DFT results

- InGaTe2 (space group R-3m, No. 166): r2SCAN density of states within about 0.4 eV of the Fermi energy 0.399 states/eV per atom